Calculated properties

VW$_2$Mo$_2$ (No. 139) by r2SCAN → E$_{form}$ -0.09 eV/atom
stannous selenide (No. 63) by r2SCAN+rVV10 → E$_{form}$ -0.44 eV/atom [measured: SnSe (Pnma): formation enthalpy -88.7 kJ/mol (298.15 K)]
Ca4NiGe3 (C2/m) by r2SCAN → E$_{form}$ -0.59 eV/atom
GdNi$_4$Al (No. 65) by r2SCAN → E$_{form}$ -0.47 eV/atom
Zn$_2$V$_3$O$_8$ (No. 166) by r2SCAN+U → E$_{form}$ -2.18 eV/atom
In4Se3S3 (I41md) by r2SCAN+rVV10 → E$_{form}$ -0.73 eV/atom
CuHgBe$_2$GaTe$_5$ (No. 20) by r2SCAN+rVV10 → E$_{form}$ -0.32 eV/atom
rutile hafnium(IV) oxide (No. 136) by r2SCAN → E$_{form}$ -3.76 eV/atom [measured: HfO2 (phase not stated): formation enthalpy -1113.7 kJ/mol]
ordered Sc$_{0.8}$In$_{0.2}$N (No. 166) by r2SCAN → E$_{form}$ -1.71 eV/atom
BaNb$_3$O$_6$ (No. 193) by r2SCAN → E$_{form}$ -2.86 eV/atom
Cs$_3$SnF$_5$ (No. 72) by r2SCAN → E$_{form}$ -2.76 eV/atom
Lu$_2$OCl$_4$ (No. 52) by r2SCAN → E$_{form}$ -2.84 eV/atom
ordered Ta$_{1.25}$Nb$_{0.75}$C (No. 11) by r2SCAN → E$_{form}$ -0.66 eV/atom
CsCu5AuP2 (P4/nmm) by r2SCAN → E$_{form}$ -0.23 eV/atom
CaTh(PO4)2 (I-4m2) by r2SCAN → E$_{form}$ -3.22 eV/atom
Cu$_6$PtO$_8$ (No. 2) by r2SCAN+U → E$_{form}$ -0.76 eV/atom